## HfZrN2Br2, 2D sheet, +3% uniaxial strain in its plane, at right angles to a shortest lattice vector
GGA-PBE results
ionization potential (IP): 6.1 eV

## GeSSe, 2D sheet, on the lattice of SnSSe
GGA-PBE results
remark: doubtful
ionization potential (IP): 6.7 eV